Computed values

DFT-r2SCAN predicts that Mn₃PdS₆ (C2/m) has a bulk modulus B_0 of 71 GPa.

r²SCAN+rVV10 gives GaAl2Te3 (C2/m) a bulk modulus B_0 of 22 GPa.